We ran DFT (PBEsol) on the neutral point defect V_La in CdLaCsTe3 in Cmcm, #63 (36-atom cell) and found that its calculated energy gap between occupied and unoccupied states is 0.050 eV.